DFT results

According to PBEsol+D3(BJ), SrCaMgTe3 (space group C2/c, No. 15) has a volume per atom of 29.9 Å³ per atom.
At the DFT-PBEsol level, Rb2Cu2SSe (space group Amm2, No. 38) shows a low-frequency dielectric constant of 8.1.
According to PET-OMAD-S (machine-learned potential), NbV2Al3 (space group C2/m, No. 12) (remark: without LO-TO splitting) has a top zone-centre optical mode of 370 cm-1.
At the HISS+SOC level, Cs2RbAuC4N4 (space group Cc, No. 9) shows a computed band gap Eg of 5.80 eV.